Computed values

With r2SCAN+U, we obtain for Ba2PrWO6 (space group No. 12) a W spin moment magnitude (with SOC, without 4f moments) of 0.40 Bohr magnetons.